Computed values

Crystal  Symmetry  Functional  Real dielectric function ε1(633 nm)  Im(ε) at 633 nm
Mo2Cr  P-3m1, No. 164  DFT-r2SCAN  -3.2  49
Au8Ga2Ge  C2/m, No. 12  DFT-r2SCAN  -19  20
ScRu2Bi  Fm-3m, No. 225  DFT-r2SCAN  15  31
CaPt5Sn2  Immm  DFT-r2SCAN  -4.9  26
Rh4Zn3Ge  I4/mmm  DFT-r2SCAN  3.1  16
Ta6Nb2Au  C2/m, No. 12  DFT-r2SCAN  -11  25
RbLiTlSe2  C2/m, No. 12  r2SCAN+rVV10  4.1  1.0
CaNiRhAs2  I-4m2  DFT-r2SCAN  2.8  14